First-principles data

Q: What does r2SCAN with half a core hole give for an O atom (of a hydroxyl; neighbours Ga at 1.93 Å (which has 4 O), Ga at 1.98 Å (4 O); H at 0.975 Å; 0.98 Å from the defect) at interstitial H (charge +1; as a hydroxyl; nearest metals Ga at 2.4 Å, Ga at 2.5 Å, Zn at 2.8 Å, In at 3.4 Å and Zn at 3.5 Å) in amorphous In-Ga-Zn oxide (In:Ga:Zn = 1:3:6) (remark: such values missed their lab check; a learned potential made the glass)?
A: The shift of the onset of the O K-edge absorption (relative to the same atom without the defect) is 2.52 eV and the shift of the centroid of the O K-edge absorption (relative to the same atom without the defect) is 1.59 eV.

Q: What does rev-vdW-DF2 give for the band of the Hf-H stretch of HfH bonded to two Cl and two O (one mode per cell) at the reacting site after the step O-HfCl3* + H2 → O-HfHCl2* + HCl (earlier: HfCl4 binds at O-H and loses Cl as HCl) on hydroxylated α-cristobalite SiO2(101) (single silanols, 4.9 OH/nm²) (cell area 1.6 nm²) (remark: not checked against measurements; the product may have lower forms)?
A: The infrared intensity (per cell, field normal to the surface) is 1.2 km/mol.

Q: What does r2SCAN+rVV10 give for the band of the rock of BH2 bonded to Ge (mixed with the bend of SiH bonded to Ge and two Si; one mode per cell) at the reacting site after the step BH3(g) → BH2* + H* (at two bonded surface atoms (bare Ge and bare Ge)) on otherwise hydrogen-terminated Si(110) surface (cell area 1.3 nm²) (remark: the product may have lower forms)?
A: The share of the named motion in the band is 72 %.

Q: What does harmonic transition-state theory on optB88-vdW//rev-vdW-DF2 give for the reaction CH2N(CH)CH2* → CH2NCH2* + CH* on Pt(111) (remark: the same calculation in rev-vdW-DF2 missed its lab check on barriers)?
A: The log10 of the forward rate constant in s⁻¹ (200 °C) is 6.0, the log10 of the forward rate constant in s⁻¹ (300 °C) is 7.3, the log10 of the forward rate constant in s⁻¹ (400 °C) is 8.3 and the log10 of the backward rate constant in s⁻¹ (300 °C, per site at unit coverages) is 0.0.

Task: estimate the harmonic transition-state theory on rev-vdW-DF2 result for Si2H6(ads) → SiH3SiH2(ads) + H(ads) over O-precovered (13.4 per nm²) Ru/Si-terminated RuSi(110) of the CsCl type (surface cell area 0.97 nm²) (remark: this method missed its lab check on clean surfaces' barriers; the layer has a lower arrangement that the search missed; the saddle has no imaginary mode on a rigid slab; the surface itself rearranges; may include a further rebuilding of the surface; any barrier to entering the layer is left out; DFT didn't follow the whole path).
Answer: log10 of the reaction probability per collision from the gas (300 °C, if the layer doesn't block it) -3.9

Q: What does r²SCAN give for aluminum-site chromium (Cr_Al) in zinc-blende aluminium arsenide (F-43m, no. 216) (spin magnetic moments of 2 and 3 μB in charge states +1 and 0, respectively) (remark: may be a broken-symmetry spin state; such values missed their lab check)?
A: The emission width at 0 K (electron capture at charge +1) is 0.15 eV and the emission width at 0 K (hole capture at charge 0) is 0.14 eV.

Task: estimate the HSE06-D3//r2SCAN+rVV10 result for hexafluoroacetylacetone (enol) adsorbed on bare hexagonal La2O3(0001) (intact molecule, surface coverage 0.83 nm^-2) (remark: not checked against measurements).
Answer: adsorption energy (negative if bound) -2.52 eV

Q: What does DD-r2SCAN give for aluminum-site carbon neighboring oxygen-site carbon (C_Al–C_O) in α-aluminium oxide (R-3c, no. 167) (most stable geometry for each charge state) (remark: not checked against measurements)?
A: The transition level above valence band (0/-1) is 4.72 eV, the pressure coefficient of the transition level's height above the valence band (0/-1) is 2 meV/GPa and the pressure coefficient of the transition level's depth below the conduction band (0/-1) is 49 meV/GPa.